We ran HSE06 on the Fe_Ga–Sn_Ga center in monoclinic gallium sesquioxide (charge +1, spin 5/2, on the Ga site with 6 O at a mean 2.00 Å and the Ga site with 6 O at a mean 2.00 Å, about C1 symmetry, nucleus: Ga with 4 O at 1.83 to 1.86 Å, 3.26 Å from the atom with the most spin) (remark: the isotropic part lacks core polarization) and found that its principal value of A(⁶⁹Ga) closest to zero is 3.76 MHz, its intermediate-magnitude principal value of the ⁶⁹Ga hyperfine tensor is 4.39 MHz and its ⁶⁹Ga A-tensor eigenvalue of largest magnitude is 6.45 MHz. We ran HSE06 on Re_Ga in gallium mononitride (GaN) (charge +2, spin 1, about C3v symmetry, nucleus: Ga with 4 N at 1.92 to 2.02 Å, 3.25 Å from the atom with the most spin, mean of 6 alike) (remark: the isotropic part lacks core polarization) and found that its principal value of A(⁶⁹Ga) closest to zero is 33.4 MHz, its intermediate-magnitude principal value of the ⁶⁹Ga hyperfine tensor is 33.4 MHz and its ⁶⁹Ga A-tensor eigenvalue of largest magnitude is 43.3 MHz.